Within r²SCAN, a self-trapped electron in Ag2AlBS4 (space group I-4) (remark: no self-trapped carrier was found) is found to have a trapping energy E_trap of 0.00 eV.
The (101) surface of FePd7 (space group I4/mmm) (ending in half a plane of Fe over Pd) was studied in r²SCAN, where its half the trace of the surface stress tensor (tensile positive) equals 1.6 N/m.
Within r²SCAN, the (101) surface of YCr2Si2 (space group I4/mmm) (ending in half a plane of Y over Cr) is found to have a half the trace of the surface stress tensor (tensile positive) of 0.0 N/m.
Within r²SCAN, H_i-V_N in wurtzite GaN (remark: the atom fills the vacancy) is found to have an E_bind (V_N[1+] + H_i[1+] → (V_N-H_i)[2+], energy cost of separating the pair) of 0.85 eV.